[r²SCANh] BiKSSe (P2/m): calculated band gap = 2.02 eV
[r²SCAN+rVV10] PdCu₅ (P4/mmm): calculated band gap = 0.00 eV
[evGW@r²SCAN] KMnCl3 (Pm-3m), -1% biaxial strain in the (111) plane: calculated band gap = 7.12 eV
[PBEsol+DMFT] D022 Pt₃V, +2.4% biaxial strain in (001), no Poisson relaxation: calculated band gap = 0.00 eV
[OFR2] Co₇W (Fm3̄m): calculated band gap = 0.00 eV
[DD-r²SCANH] C2N4O4S3 (C2/c), -3% biaxial strain in the (001) plane, other dimensions held: calculated band gap = 3.82 eV
[vdW-DF-cx] fcc Ar, external pressure of 3 GPa: calculated band gap = 9.29 eV [experiment: Ar (fcc, Fm-3m) at ambient pressure: band gap = 14.2 eV]
[LAK] Ni₆SiGe (P4/mmm): calculated band gap = 0.00 eV
[HSE] stannite CdCu₂SiTe₄: calculated band gap = 1.31 eV
[BEEF-vdW] Sn₄AgAu (Fd3̄m): calculated band gap = 0.00 eV
[DFT-LDA] Al₃Zn₃Zr₂ (Pmmm), (100) plane strained biaxially by +1.5%: calculated band gap = 0.00 eV
[HSE] Li2YSbS4 (I-4m2): calculated band gap = 0.31 eV
[HSE] SnCdPb₂Te₄ (R3̄m): calculated band gap = 0.51 eV
[r²SCAN] davemaoite (CaSiO₃) (Pm3̄m): calculated band gap = 4.80 eV
[HSE06+D3(BJ)] Si2C3 (Imma), +2.4% biaxial strain in the (010) plane, other dimensions held: calculated band gap = 0.00 eV
[HSE] AlGa₂Co₆ (C2/m): calculated band gap = 0.00 eV
[HSE] Th3P4-type Sm₃S₄: calculated band gap = 0.00 eV
[r²SCAN] Pb2Sn2MgS5 (R3m) (remark: doubtful: the gap is so narrow that the bands may be crossed or inverted): calculated band gap = 0.12 eV
[HSE] CsPbInBr5Cl (P1), at 1.5 GPa: calculated band gap = 3.50 eV
[HSE] Cu₂Rh₅ (Immm), [001] axis strained uniaxially by +2.4%: calculated band gap = 0.00 eV
[HSE] IrRuNb₂O₈ (Imm2): calculated band gap = 1.39 eV
[HSE] W₃NbSe₅Te₃ (P3m1), uniaxial ε_[0001] = +3%, ε_⊥ = 0: calculated band gap = 0.00 eV
[M08-HX] PS₂ (C2/m): calculated band gap = 3.10 eV
[r²SCAN-L] NbRu2In (Fm-3m): calculated band gap = 0.00 eV